## TaRb3SeTe3 in R3m, rhombohedral, on the lattice of K3TaSeTe3
PBEsol results
static dielectric constant ε0: 8.1